DFT results

| crystal | method | remark | formation energy relative to Ta(s), HI(g), NH₃(g) and H₂(g) [eV] |
|---|---|---|---|
| Ta(NH2)(HI)I2 adsorbed on N-terminated ε-TaN(10-11) | rev-vdW-DF2 | this method missed its lab check; some starts fell apart, so it may be short-lived | -5.89 |